Simulation summary

With DFT-r2SCAN, we obtain for an O atom (neighbours Zn at 1.87 Å (which has 4 O), Zn at 1.96 Å (4 O), In at 2.10 Å (5 O); H at 2.27 Å; 2.27 Å from the defect) at interstitial H (charge 0; as H on metal; nearest metals Zn at 1.8 Å, Zn at 1.8 Å, In at 2.1 Å, Zn at 2.9 Å and In at 3.5 Å) in amorphous mixed oxide of indium, gallium and zinc in the atomic proportions 5:1:6 (remark: a learned potential made the glass; the structure isn't a minimum in HSE06; this form is never the stable one in HSE06) a Ns↑ − Ns↓ in the atom's PAW sphere of 0.003 electrons and an α minus β p-electron population in the atom's PAW sphere of 0.119 electrons. With rev-vdW-DF2//r2SCAN+rVV10, we obtain for the reaction Ga(OH)3* → Ga vacancy + Ga(OH)3(g) at a top Ga atom (originally bonded to 3 F and 2 O) on fluorinated β-Ga2O3(010) with 11.6 F/nm² (cell area 1.37 nm²) (remark: not checked against measurements; a state may be metastable; the surface is metastable, as it has a lower form) an etch product desorption energy of 4.69 eV. With r2SCAN+rVV10, we obtain for the etch step (*O)3Si(OH) + HF(g) + MeOH(g) → (*O)3SiF + CH3OH(g) + H2O(g) (HF replacing OH, with MeOH as the proton's relay) on amorphous SiO2 with 4.1 OH per nm² (at a site where one Si atom starts bonded to O at 1.59, O at 1.61, O at 1.64, O at 1.65 Å, 1.45 nm² cell) (remark: not checked against measurements; one patch of a glass that a learned potential made; one site of one small amorphous model; the surface is metastable, as it has a lower form) a total adsorption energy of both molecules before reaction, negative if bound of -1.54 eV, a ΔE_rxn (separated reactants → separated products) of -0.10 eV, a most favorable ΔEr among the sites examined, with reactants and products both at infinite separation of -0.30 eV and an energy of the adsorbed product state with respect to the separated reactants of -1.00 eV. Calculations on the gas-phase ion-pair formation e⁻ + GaMe2(OH) → GaMe(OH)⁺ + CH3⁻ + e⁻ with PBE0-D3(BJ)//ωB97X-D3(BJ) (remark: not checked against measurements) yield a 0 K thermochemical threshold energy of 9.87 eV. With HSE06 on r2SCAN geometries, we obtain for an In atom (bonded to 5 O at 2.03 to 2.21 Å) in amorphous In-Ga-O with In:Ga = 1:1 (non-defective cell, melt-quench realization 1) (remark: such values missed their lab check, which had only other elements; a learned potential made the glass) an indium-115 quadrupolar coupling C_Q of 276 MHz. Calculations on interstitial H in amorphous InGaZnO4 of low density (5.24 g/cm³) (Fermi level at the conduction band minimum, against ½H2) with HSE06 (relaxed in HSE06) (remark: a learned potential made the glass; not checked against measurements) yield a root-mean-square deviation of the formation energy from its site average, charge +1 of 0.24 eV and a width (standard deviation) of the distribution of formation energies over sites for charge -1 (hydride centers only at -1) of 0.29 eV. Calculations on zinc at the Σ5 (310)[001] symmetric tilt grain boundary in fcc rhodium (solute coverage of one atom per 0.91 nm²) with DFT-r2SCAN (remark: only its sign was checked against measurements) yield a solute-induced change in the work of separation per solute atom in the Rice-Wang model, lowest-energy site on either fracture surface (negative = embrittling) of -0.77 eV and a change in the Griffith work of interfacial separation due to the solute (most stable site on either fracture surface) of -0.14 J/m2. With r2SCAN+rVV10//rev-vdW-DF2, we obtain for CH3CH2C(O)CCCHCHC adsorbed on the Mo (321) facet (remark: the same calculation in rev-vdW-DF2 missed its lab check) an E_form (ref. CH4(g), H2O(g), H2(g)) of 5.82 eV. With LAK on r2SCAN geometries, we obtain for Si3Ge (P-4m2) with B on 2.08% of the Si sites (7.5×10²⁰ cm⁻³) (ordered alloy, periodic array of neutral dopants, site beside 4 Si, at the undoped r2SCAN lattice, site symmetry -42m, no spin-orbit coupling) (remark: the same calculation in HSE06 missed its lab check; another form is close in energy, and other methods may prefer it) a calculated change in Eg on adding as many holes to the undoped host in jellium of 0.015 eV, an optical mass of the pristine host at the same hole density with compensating jellium of 0.360 m₀ and an unscreened plasma energy of the undoped host at the same hole concentration with a jellium background of 1.70 eV. With r2SCAN+rVV10, we obtain for vacancy-compensated Ga-doped Pca2₁ Hf0.5Zr0.5O2, Ga on 6.25% of cation sites and vacancies on 1.56% of O sites ((001) film, +2% biaxial strain, one Hf15Zr15Ga2O63 SQS) a V/N_cation of 34.31 Å3, a mean anion polar displacement (fluorite reference) of 0.223 Å and a (σxx + σyy)/2 with z along the plane normal, tensile positive of 7.5 GPa. With detailed balance with unit sticking on rev-vdW-DF2, we obtain for Ru(CH2CHCHCH2)(CO)3 adsorbed on the Ru (0001) facet (remark: this method missed its lab check on binding energies) a log10(k_des/s⁻¹) at 200 °C of -26.1, a log10(k_des/s⁻¹) at 300 °C of -18.2 and a log10(k_des/s⁻¹) at 400 °C of -12.6. With dielectric-dependent range-separated hybrid r2SCAN, we obtain for an adatom of Pd on free-standing monolayer 1T-PtSe2 a stable defect charge q (EF = midgap) of 0.00 e, a q_max (stable charge states) of 1 e and a most negative stable charge state of -1 e.